First-principles data

formula	case	theory	remark	Cl 2p3/2 BE shift (after adding the work function of the surface without adsorbates, reference: Cl attached to Mo in MoOCl4 vapor) [eV]
Ru(0001) with one hcp-bound O atom per four top-layer Ru atoms (2×2 periodicity)	Cl atom (in Cl3MoO; bonded to Mo, and to Ru of the surface; one of 2 alike) of reacted MoOCl4 (split into Cl3MoO (on O and Ru) and Cl (on Ru)), θ = 0.99 nm⁻²	PBEsol ΔSCF on r²SCAN+rVV10 geometries	not checked against measurements; other products may be lower	-2.09